Calculated properties

1. surface-hydroxylated anatase TiO2(001) (4.7 OH_t/nm²), Ti atom (in F2HOTi; bonded to 2 F and O, and to 2 O of the surface) of the adsorbed product of the step O-TiF3* + H2O → O-TiF2(OH)* + HF (earlier: TiF4 binds at O-H and loses F as HF), surface coverage 0.78 nm⁻²: HSE06 ΔSCF on r2SCAN+rVV10 geometries (remark: its lab check passed, but had no case like this; the real surface's full reconstruction is left out; its calibration, in a metal, may not carry over; the product may have lower forms; less sure, as electrons probably drifted into a level that the hole pulls down; less sure for a transition metal in a compound) Ti 2p3/2 core ionization energy (relative to the vacuum level of the surface with no adsorbate, calibrated using one experimental peak) 464.13 eV